With MS-B86bl, we obtain for tetragonal InPd8 in No. 139 a density of states within about 0.2 eV of the Fermi level of 1.123 states/eV per atom. Calculations on triclinic CuY3Se6 in No. 2 with r²SCAN yield a density of states within about 0.2 eV of the Fermi level of 0.165 states/eV per atom. Calculations on trigonal Nb2Zr2CN in No. 156 with r2SCAN+rVV10 yield a density of states within about 0.2 eV of the Fermi level of 0.633 states/eV per atom. With HISS, we obtain for ZrTi2WC4 in C2/m a density of states within about 0.2 eV of the Fermi level of 0.222 states/eV per atom. With r2SCAN+D3(BJ), we obtain for trigonal Ti3S4SeTe in No. 156 (at 8 GPa) a density of states within about 0.2 eV of the Fermi level of 0.301 states/eV per atom. With r²SCAN, we obtain for Hf4N2AsS in P-6m2 a density of states within about 0.2 eV of the Fermi level of 0.356 states/eV per atom. With LDA, we obtain for Ni5LiP in P4/mmm (+3% uniaxial strain along [110]) a density of states within about 0.2 eV of the Fermi level of 1.175 states/eV per atom and a largest spin moment on one atom of 0.000 μB. Calculations on hexagonal Pd5Ba in No. 191 (on the lattice of BaAu5) with LDA (VWN) yield a density of states within about 0.2 eV of the Fermi level of 1.152 states/eV per atom.